DFT results

a-InGaZnO4 (low density, 5.24 g/cc), Zn atom (bonded to 3 O at 1.85 to 1.91 Å), melt-quench model no. 3, without defects by LAK on r2SCAN geometries (remark: such values missed their lab check; a learned potential made the glass) → nuclear quadrupole coupling constant C_Q of ⁶⁷Zn 54.7 MHz